- Y₂MnGa₃ (space group P6₃/mmc), (10-10)-oriented surface, 14.3 Å slab: r2SCAN+rVV10 workfunction 3.1 eV
- Ru₃Ir (space group Imm2), (1 0 0)-oriented surface, 8.1 Å slab: DFT-LDA workfunction 4.6 eV